First-principles data

Ge1 O2 Sn1 in P4mm | HSE06@PBE | calculated VBM–CBM gap: 1.40 eV
rock-salt molybdenum monocarbide | PBEsol | E_form: 0.07 eV atom⁻¹; vs experimental value: MoC (phase not stated): formation enthalpy -8.368 kJ/mol (298 K)